Computed values

Crystal	Space group	Functional	Result
Pd8Ga2P	P4/mmm	r²SCAN	g(E_F) 0.29 per eV per atom
cubic TiVMoIr	F-43m, No. 216	r²SCAN	L* (CIELAB colour) 82; colour parameter a* 2; CIELAB b* -3; CIELAB chroma C* 3